[PBE0-D3(BJ)//ωB97X-D3(BJ)] gas-phase dissociation Hf(NMe2)3(OEt) → Hf(NMe2)2(OEt) + NMe2 (remark: not checked against measurements): BDE at 0 K = 3.90 eV
[ωB97M-V//ωB97X-D3(BJ)] the gas-phase dissociation RhCp(C2H4)(CO) → Rh(C2H4)(CO) + Cp (remark: not checked against measurements): BDE at 0 K = 3.51 eV
[PBE0-D3(BJ)//ωB97X-D3(BJ)] reaction RhS₂(g) → RhS(g) + S(g) (remark: not checked against measurements; a ground state's spin is unsure; a species has a lower, rearranged form): BDE at 0 K = 3.23 eV
[PBE0-D3(BJ)//ωB97X-D3(BJ)] vapor-phase Mn(CO)₃ splitting into neutral Mn(CO)₂ and CO fragments (remark: not checked against measurements): BDE at 0 K = 0.95 eV
[PBE0-D3(BJ)//ωB97X-D3(BJ)] gas-phase dissociation FeCp(NH2) → Fe(NH2) + Cp (remark: not checked against measurements; a ground state's spin is unsure): BDE at 0 K = 3.63 eV
[r2SCAN-D4//ωB97X-D3(BJ)] the gas-phase dissociation TeOF4 → TeOF3 + F (remark: not checked against measurements): BDE at 0 K = 3.14 eV
[r2SCAN-D4//ωB97X-D3(BJ)] gas-phase dissociation nacnac → CH3NC(CH3)CHC(CH3)N + CH3, parent molecule: the neutral radical of the N,N'-dimethyl-2,4-pentanediiminato ligand (remark: not checked against measurements): BDE at 0 K = 2.73 eV
[PBE0-D3(BJ)//ωB97X-D3(BJ)] vapor-phase C₂H₅I splitting into neutral CH₂I and CH₃ fragments, parent molecule: iodoethane (remark: not checked against measurements): BDE at 0 K = 3.72 eV
[r2SCAN-D4//ωB97X-D3(BJ)] the gas-phase dissociation Ru(C2Me2)(CO)3 → Ru(CO)3 + MeC≡CMe, C2Me2: 2-butyne (remark: not checked against measurements): BDE at 0 K = 2.06 eV
[ωB97M-V//ωB97X-D3(BJ)] the gas-phase dissociation POI → PI + O (remark: not checked against measurements): BDE at 0 K = 6.36 eV
[CCSD(T)//ωB97X-D3(BJ)] gas-phase dissociation IrMe(CO) → Ir(CO) + CH3 (remark: not checked against measurements): BDE at 0 K = 2.40 eV
[PBE0-D3(BJ)//ωB97X-D3(BJ)] the gas-phase dissociation MnMe(CO)3 → MnMe(CO)2 + CO (remark: not checked against measurements; a ground state's spin is unsure): BDE at 0 K = 0.77 eV
[ωB97M-V//ωB97X-D3(BJ)] gas-phase dissociation SiH2(SMe) → SiH2 + SMe (remark: not checked against measurements): BDE at 0 K = 2.60 eV
[ωB97M-V//ωB97X-D3(BJ)] gas-phase dissociation Mo(NtBu)2Cl → Mo(NtBu)Cl + NtBu (remark: not checked against measurements): BDE at 0 K = 4.31 eV
[r2SCAN-D4//ωB97X-D3(BJ)] the gas-phase dissociation Ir(CO)(N2) → Ir(CO) + N2 (remark: not checked against measurements): BDE at 0 K = 1.30 eV
[PBE0-D3(BJ)//ωB97X-D3(BJ)] the gas-phase dissociation Hf(NHMe)4 → Hf(NHMe)3 + NHMe (remark: not checked against measurements): BDE at 0 K = 4.09 eV